Simulation summary

| Compound | Space group | Theory | HSE06 band gap reduction due to spin-orbit coupling [eV] |
|---|---|---|---|
| SrCdGe | No. 62 | HSE06 with spin-orbit coupling | 0.00 |
| Ba10CuB5N12 | No. 136 | HSE06 with spin-orbit coupling | 0.02 |
| MgPtTe | No. 216 | HSE06 with spin-orbit coupling | 0.00 |
| LuHf2Pt3Sn2Bi | No. 36 | HSE06 with spin-orbit coupling | 0.00 |
| Li12InAl3Sb8 | No. 81 | HSE06 with spin-orbit coupling | 0.21 |
| famatinite-type Cu3SbSe4 | - | HSE06 with spin-orbit coupling | 0.00 |
| LiAg3Se2 | Pn-3m | HSE06 with spin-orbit coupling | 0.13 |